Pd6Si [Cmcm, orthorhombic], (111) surface plane
functional: r2SCAN meta-GGA
surface energy: 1.48 J/m2

CeTi2O6 [C2/c]
functional: r2SCAN meta-GGA
density: 5.20 g/cm³
decomposition energy ΔEd (compound minus competing phases): 40 meV/atom
atomisation energy per atom: 6.79 eV/atom

Cu3Pb [P63/mmc, hexagonal], (10-10) surface plane
functional: r2SCAN meta-GGA
E_ads of H2O (r2SCAN): -0.32 eV
E_ads of NH3 (r2SCAN): -0.57 eV
H2O adsorption energy minus NH3 adsorption energy with the r2SCAN meta-GGA functional: 0.255 eV

Cd2ZnTe2Se [Cmc21], neutral Cd vacancy, Cd-rich
functional: r²SCAN+rVV10
defect formation energy: 2.88 eV

Mg7Au2In [C2/m, monoclinic]
functional: r2SCAN meta-GGA
K0: 54 GPa

KGa(SO4)2 [C2/m]
functional: an optimally tuned hybrid (PBE-based, with a spin-orbit correction)
calculated Eg^dir − Eg (optimally tuned hybrid): 0.12 eV

Cd4Sn4O11 [P1, triclinic], point defect V(O)⁰
functional: r2SCAN meta-GGA
vacancy-induced change in total magnetic moment: 0.00 μB

SrSeO3 [P21/m, monoclinic]
functional: HSE06 hybrid DFT
total magnetic moment per atom: 0.00 μB per atom

SrCa4O5 [R-3m, rhombohedral], (10-110) surface plane, on: cation
functional: r2SCAN meta-GGA
remark: with the H2O and NH3 split
cation-site adsorption energy of H2O relative to that of NH3: -0.93 eV

Y5BSe4 [I4/m]
functional: r²SCAN+rVV10
E_f: -1.81 eV/atom

BaZnOTe [Cmcm]
functional: r²SCAN+rVV10
elastic shear modulus: 31 GPa
E: 78 GPa

Pb15Zr16WO48 [P1, triclinic]
functional: r2SCAN meta-GGA
atomic volume: 14.4 A^3/atom